Calculated properties

Crystal & Symmetry & System & Functional & Remark & Result & measured \\
\hline
GaAlSb2 & P-4m2 & at 6 GPa & PBEsol & without LO-TO splitting & highest phonon wavenumber at q = 0 (without LO–TO splitting) 359 cm-1 & - \\
cubic diamond (C) & - & (001)-plane biaxial strain: +0.8% & PBEsol & - & lowest ω$_{opt}$(Γ) (< 0 if imaginary) 1290 cm-1; κ$_l$,avg (300 K) 2229 W/m·K; κ$_L$ (⊥ c, 300 K) 2223 W/m·K; lattice thermal conductivity parallel to c (300 K) 2240 W/m·K; κ$_l$,avg (300 K, no isotope scattering) 3103 W/m·K & unstrained C (diamond, Fd-3m): thermal conductivity 2000 W/(m K) (type I), thermal conductivity 2000 W/(m K) \\